First-principles data

amorphous 1:2:1 indium-gallium-zinc oxide, In atom (bonded to 5 O and 1 H; to 5 O without the defect; 2.01 Å from the defect) at an O vacancy holding two H (charge +2; as one H on metal and a hydroxyl; the missing O was bonded to 1 In, 2 Ga and 1 Zn; nearest metals Ga at 1.7 Å, Ga at 2.2 Å, In at 2.4 Å, Zn at 2.5 Å and Zn at 3.6 Å); DFT (r2SCAN) (remark: such values missed their lab check, which had only other elements; a learned potential made the glass); quadrupole coupling constant C_Q of ¹¹⁵In -271 MHz; asymmetry parameter η of the electric field gradient tensor 0.83
gas-phase reaction InH2(NEtMe) → InH3 + MeN=CHMe; r²SCAN-D4//PBE0-D3(BJ) (remark: not checked against measurements); enthalpy change of the reaction at 298 K 95.6 kJ mol⁻¹